We ran r2SCAN+rVV10 on hexagonal Sb2Te (space group P-3m1, #164) and found that its formation energy from the elements is -0.07 eV/atom. We ran r²SCAN on Cu1 La1 O3 (space group Im-3, #204) and found that its mass per unit volume is 7.30 g/cm³, its energy relative to the most stable decomposition products is 15 meV atom⁻¹ and its cohesive energy per atom is 5.52 eV/atom. When Mn1 Te2 V1 (space group R-3m, #166) is calculated with r2SCAN+rVV10, the magnetic moment is 0.00 μB per atom. We ran r²SCAN on Zn3FeS4 (space group P-4m2) and found that its cell volume per atom is 19.5 Å³ per atom. When Al1 Li2 Lu1 O4 (space group I-42m, #121) is calculated with r²SCAN, the formation energy from the elements is -2.98 eV/atom. We ran r2SCAN+rVV10 on As1 Br2 Sb2 (space group C2/m, #12) and found that its mass per unit volume is 4.94 g/cm³, its energy relative to the most stable decomposition products is 44 meV atom⁻¹ and its cohesive energy per atom is 2.64 eV/atom. When Cd1 Na4 O3 (space group P-1, #2) is calculated with r²SCAN, the formation energy from the elements is -1.34 eV/atom. When Ag1 B2 Cs1 Se4 (space group Ima2, #46) is calculated with HSE06, the calculated lowest direct bandgap is 2.99 eV. When Co2OF3 (space group Imma) is calculated with r2SCAN+U, the mass per unit volume is 4.78 g/cm³ and the energy relative to the most stable decomposition products is 60 meV atom⁻¹. We ran r²SCAN on Bi2 Ni1 U1 (space group P4/nmm, #129) and found that its mass per unit volume is 12.20 g/cm³, its energy relative to the most stable decomposition products is 33 meV atom⁻¹, its cohesive energy per atom is 3.93 eV/atom and its DOS(EF) is 0.70 per eV per atom. We ran r2SCAN+rVV10 on Cd2 P2 Se6 (space group R-3, #148) and found that its vacuum level difference across the freestanding monolayer is 0.00 eV. When CH3PCl3 (space group P1, #1) is calculated with r²SCAN, the mass per unit volume is 1.58 g/cm³, the energy relative to the most stable decomposition products is 4 meV atom⁻¹ and the cohesive energy per atom is 3.27 eV/atom. We ran r2SCAN+U on LiMn2(PO4)2 (space group C2) and found that its site magnetic moment (max.) is 4.13 Bohr magnetons, its μ_0M_s is 0.62 T and its FM stabilisation energy against the most favourable competing order is 2 meV per magnetic atom. When Pa3 Sb5 U1 (space group P63/mcm, #193) is calculated with r2SCAN+rVV10, the site magnetic moment (max.) is 2.61 Bohr magnetons, the μ_0M_s is 0.36 T, the magnitude of the spin polarization at the Fermi level is 90 % and the FM stabilisation energy against the most favourable competing order is 19 meV per magnetic atom. We ran HSE06 on In1 La1 Te2 (space group Pmmn, #59) and found that its magnetic moment is 0.00 μB per atom. We ran r²SCAN on C2 N2 Ni1 Zn1 (space group C2/c, #15) and found that its formation energy from the elements is 0.18 eV/atom. When Ac2ZnTiO6 (space group Fm-3m) is calculated with r²SCAN, the mass per unit volume is 8.66 g/cm³, the energy relative to the most stable decomposition products is -11 meV atom⁻¹ and the cohesive energy per atom is 6.28 eV/atom. We ran r²SCAN on LiRhV2O6 (space group Pnnm) and found that its site magnetic moment (max.) is 0.81 Bohr magnetons, its μ_0M_s is 0.25 T, its magnitude of the spin polarization at the Fermi level is 100 % and its FM stabilisation energy against the most favourable competing order is 33 meV per magnetic atom. When Cu1 Ni3 (space group I4/mmm, #139) is calculated with PBE, the cell volume per atom is 11.1 Å³ per atom. When H1 Lu1 Rh3 (space group Pm-3m, #221) is calculated with r²SCAN, the formation energy from the elements is -0.57 eV/atom. When Ba1 O6 Pa2 (space group P-62m, #189) is calculated with r²SCAN, the cell volume per atom is 13.5 Å³ per atom. We ran r²SCAN on B2 Bi1 Zr2 (space group P-6m2, #187) and found that its formation energy from the elements is -0.69 eV/atom. When LiBiAc2I6 (space group Cm) is calculated with r2SCAN+D4, the calculated band gap is 0.84 eV. When ordered Rb0.5K1.5S (space group P-4m2, #115) is calculated with HSE06, the calculated lowest direct bandgap is 3.17 eV and the mass per unit volume is 2.08 g/cm³. We ran PBE on Ge1 Mg1 Sr1 (space group P4/nmm, #129) and found that its calculated band gap is 0.00 eV. We ran LDA on Al1 Co2 Lu2 Si3 (space group Cm, #8) and found that its mass per unit volume is 8.28 g/cm³ and its DOS(EF) is 0.24 per eV per atom. When Br1 In1 (space group Fm-3m, #225) is calculated with r²SCAN, the magnetic moment is 0.00 μB per atom. We ran GW (G₀W₀@r2SCAN) on Ba1 O6 Sb2 (space group P-31m, #162) (start: r²SCAN) and found that its calculated band gap is 5.60 eV. When Heusler GdCu2In is calculated with r²SCAN, the magnetic moment is 0.00 μB per atom. When Cs2 I1 (space group I41/amd, #141) is calculated with PBE, the formation energy from the elements is -0.99 eV/atom. We ran PBE on Lu1 Si1 Ti1 (space group P4/nmm, #129) and found that its calculated band gap is 0.00 eV. When Na6 O8 Si2 (space group P1, #1) is calculated with r²SCAN, the magnetic moment is 0.00 μB per atom.